Simulation summary

- MgTl2Cl4 (space group C2/m), (110) surface, 10.8 Å film: HISS (remark: doubtful: it includes the strain energy of another functional's geometry) surface energy 0.14 J/m2
- Cr2InS4 (space group I41/amd), Sn substituting for Cr, 1 in 8: r²SCAN density of states within about 0.4 eV of the Fermi level 0.352 states/eV per atom, spin polarisation near the Fermi level 68.67 %, net spin moment of the cell 23.18 μB, largest spin moment on one atom 3.267 μB
- Sb4ScBi3Se6Te6 (space group Pm, no. 6): r2SCAN+D3(BJ) theoretical band gap 0.58 eV
- HfCu2Se3 (110) (space group C2/m, no. 12), 3.7 Å thick: HSE06 theoretical smallest direct gap 2.140 eV
- MgScCuZn (space group F-43m), neutral Zn-on-Sc antisite, 32-atom cell, from the pure elements: GGA-PBEsol defect formation energy 1.60 eV
- V3Ba2O9 (space group P21, no. 4), Hf on the vanadium site (site 3 of 3), 1/6 substitution: GGA-PBEsol net spin moment of the cell 1 μB
- PtNb (space group P4/mmm, no. 123): BEEF-vdW density of states within about 0.4 eV of the Fermi level 0.657 states/eV per atom
- AgPdZr (110) (space group I4mm, no. 107), 4.9 Å thick: HSE06 (remark: doubtful: it includes the strain energy of another functional's geometry) surface energy 1.43 J/m2